Computed values

When orthorhombic Ge3Si3C4 [Imm2, No. 44] is calculated with DFT (LDA), the DOS near E_F (about ±0.4 eV) is 0.129 states/eV per atom. We ran DFT (LDA) on a neutral native Si interstitial (Si_{i}) in hexagonal Mg15Si [P-6m2, No. 187] (Si-rich environment, 48 atoms per supercell) (remark: doubtful: it includes the strain energy of another functional's geometry) and found that its E_f is 0.3 eV. When a Pb substitutional on Ti (PbTi) in monoclinic CaTiF5 [C2/c, No. 15] (dopant: Pb, 25%) is calculated with DFT (r2SCAN), the mean dopant–neighbour distance over the 6 closest atoms is 2.421 Å and the per-atom volume change ΔV/V_0 is -3.920 %. When cassiterite (SnO2) is calculated with hybrid DFT (HSE06), the calculated largest gap near E_F is 2.795 eV and the calculated highest occupied to lowest unoccupied eigenvalue gap is 2.795 eV. In experiments on it, the band gap is 3.5 eV (n-type electrode). We ran hybrid DFT (HSE06) on monoclinic LaPtGeSi(010) surface [P2_1/m, No. 11] (13.0 Å thick film) and found that its DOS near E_F (about ±0.2 eV) is 0.339 states/eV per atom. When rhombohedral BaPd2Ga(11-20) surface [R-3m, No. 166] (6.6 Å thick film) is calculated with DFT (r2SCAN), the average nearest-neighbor distance is 2.695 Å, the film thickness (nucleus to nucleus) is 4.834 Å and the separation of the closest pair of atoms is 2.515 Å. We ran r2SCAN+SOC on a Cd substitutional on In (CdIn) (site 1 of 2) in tetragonal PtPd12In3 [P4/mmm, No. 123] (1 in every 6 substituted) and found that its DOS near E_F (about ±0.4 eV) is 0.880 states/eV per atom. When a neutral native Ac interstitial (Ac_{i}) in trigonal LiAcSbH [P3m1, No. 156] (32-atom supercell, referenced to the pure elements) is calculated with DFT (PBEsol), the E_f is 6.3 eV. When the (11-20) surface of HfTi2C2N [P3m1] (9.3 Å film) is calculated with DFT (r2SCAN), the average nearest-neighbor distance is 2.078 Å, the film thickness (nucleus to nucleus) is 7.901 Å and the separation of the closest pair of atoms is 1.993 Å. When a Mn substitutional on Co (MnCo) in hexagonal Mo2Rh3Co3 [P-6m2, No. 187] (1 in every 9 substituted) is calculated with DFT (r2SCAN), the DOS near E_F (about ±0.4 eV) is 0.713 states/eV per atom, the spin polarization near the Fermi level is -6.22 %, the M_tot per cell is 12.47 μB and the maximum local spin moment is 3.464 μB. We ran HSE12 on tetragonal Mg2Zn3S4Se(100) surface [I-4m2, No. 119] (3.9 Å thick film) and found that its calculated min. direct gap is 4.188 eV. When the (100) surface of Co3Ni2O8 [C2/m] (8.9 Å film) is calculated with DFT (PBEsol), the magnetic moment is 0.1 μB per atom. When monoclinic SrTeO4(001) surface [C2/c, No. 15] (4.1 Å thick film) is calculated with N12, the E_vac − E_VBM is 5.8 eV. We ran DFT (LDA) on a Hf substitutional on W (Hf_{W}) in tetragonal VWCr2 [P4/mmm, No. 123] (1 in every 8 substituted) (remark: doubtful: the average over energy may be far from the value at the Fermi level itself, and can even change the other way) and found that its DOS near E_F (about ±0.4 eV) is 0.716 states/eV per atom. We ran DFT (r2SCAN) on a S substitutional on O (SO) (site 4 of 4) in rhombohedral MgTi2O4 [R3m, No. 160] (1 in every 16 substituted) and found that its DOS near E_F (about ±0.4 eV) is 0.483 states/eV per atom. We ran DFT (r2SCAN) on orthorhombic W6Mo(001) surface [Fmmm, No. 69] (15.6 Å thick film) and found that its average nearest-neighbor distance is 2.703 Å, its film thickness (nucleus to nucleus) is 13.27 Å and its separation of the closest pair of atoms is 2.680 Å. We ran DFT (r2SCAN) on Sc4Ni3Sn [C2/m] and found that its density ρ is 5.706 g cm⁻³, its average nearest-neighbor distance is 2.704 Å and its average distance d_avg from Sn to the 14 nearest atoms is 3.040 Å. When trigonal TaMoSi2C4(11-20) surface [P3m1, No. 156] (4.7 Å thick film) is calculated with hybrid DFT (HSE06) (remark: doubtful: it includes the strain energy of another functional's geometry), the E_surf is 2.1 J/m2. We ran r2SCAN+SOC on a Ga substitutional on Sn (GaSn) in tetragonal Au4In2SnSb [I4/mmm, No. 139] (1 in every 4 substituted) (remark: doubtful: it includes the strain energy of another functional's geometry) and found that its substitution energy E_sub is -0.1 eV. We ran DFT (r2SCAN) on a slab cut parallel to the (010) plane of Au4CuGa (approximately 11 Å in thickness, {001}-oriented with respect to the parent tetragonal axes) and found that its DOS near E_F (about ±0.2 eV) is 0.288 states/eV per atom. When orthorhombic Sc3Au3ZnSn2 [Amm2, No. 38] is calculated with r2SCAN+D3(BJ)+SOC (remark: doubtful: it includes the strain energy of another functional's geometry), the formation energy from the elements is -0.8 eV per atom. We ran r2SCAN+rVV10 on neutral Nb on the Zr site (NbZr) in tetragonal ZrTiNbN3 [I4mm, No. 107] (30-atom host supercell) and found that its DOS near E_F (about ±0.4 eV) is 0.393 states/eV per atom. We ran SCAN+rVV10 on a (110) film of MgTiZn2 (about 9 Å thick) and found that its vacuum work function is 4.5 eV. We ran DFT (PBEsol) on a Cu substitutional on Pd (CuPd) (next to 2 Au and 10 Pd) in cubic Pd7Au [Fm-3m, No. 225] (1 in every 28 substituted) and found that its DOS near E_F (about ±0.4 eV) is 1.492 states/eV per atom.